Calculated properties

Within DFT (PBEsol), the (10-10) surface of Ni2AuIn in P6mm (14.6 Å film) is found to have an electronic density of states near the Fermi level (within about 0.2 eV) of 0.731 states/eV per atom.
Within DFT (r2SCAN), tetragonal Al2 Ba2 Ga1 In5 in P$\bar{4}$m2 is found to have an electronic density of states near the Fermi level (within about 0.4 eV) of 0.271 states/eV per atom and a formation energy referenced to the P$\bar{4}$m2 phases of Ba$_{2}$In$_{5}$Al$_{3}$ and Ba$_{2}$In$_{5}$Ga$_{3}$ of -4.078 meV atom⁻¹.
Within GAM, monoclinic As4 Bi1 Sb3 Se4 in Cm is found to have a calculated band gap E$_{g}$ of 0.0 eV.
Within DFT (PBEsol), a neutral W-on-Ru antisite (next to 2 Mo, 8 Ru and 2 W) in WMo3Ru12 in P-6m2 (48-atom cell, from the pure elements) is found to have an energy of formation of 0.5 eV.
Within MS-B86bl, Y3Au2Al7 in R-3m is found to have an E$_{form}$ of -0.7 eV/atom.
Within MACE-MPA-0 (machine-learned potential), monoclinic Cu1 In1 Mg4 in C2/c is found to have a G$_{H}$ of 11.15 GPa, a Hill Young's modulus E$_{H}$ of 30.55 GPa, a ν$_{H}$ of 0.370, a longitudinal acoustic velocity (polycrystalline average) of 3.880 km s⁻¹, a transverse elastic wave velocity in the polycrystal of 1.765 km s⁻¹ and a Debye temperature Θ$_{D}$ from the average sound velocity of 213.7 K.
orthorhombic Hg4 S3 Te1 in Pmn2$_{1}$ was studied in AM05 (remark: doubtful: it includes the strain energy of another functional's geometry), where its E$_{form}$ equals -0.1 eV/atom.
Within DFT (r2SCAN), an Al atom occupying a Ga lattice site in tetragonal Ga1 P1 Ta4 in P4/mcc (site fraction 1/4) is found to have an electronic density of states near the Fermi level (within about 0.4 eV) of 0.503 states/eV per atom.